First-principles data

Formula & Symmetry & Theory & Result \\
\hline
orthorhombic Tb$_{2}$Fe$_{3}$Ge$_{2}$Si$_{3}$ & Ibam & GGA-PBE & a-axis lattice constant 9.410 Å; b-axis lattice constant 11.96 Å; unit cell dimension c 5.508 Å \\
orthorhombic ScB$_{2}$N$_{3}$ & Fmm2 & r2SCAN+rVV10 & mean atomic volume 10 Å³/atom \\